| crystal | space group | theory | crystallographic density Dx [g/cm3] | mean distance to the closest neighbouring atom [Å] | a-axis length [Å] | c lattice constant [Å] | ⟨dNN⟩ (In site, 3-fold coordination) [Å] |
|---|---|---|---|---|---|---|---|
| BaPtIn | P-6m2 | DFT-PBEsol | 8.589 | 2.969 | 4.648 | 4.622 | 2.683 |